r2SCAN predicts that the (001) face of lead dioxide (space group Pnma) (11.3 Å slab) has an ionization energy of 7.9 eV.
AM05 predicts that the point defect Mo_{Se}⁰ (next to 2 Mo and 1 W) in a sheet of WMo2Se6 (27-atom supercell) (remark: doubtful) has an ionization energy of 4.1 eV.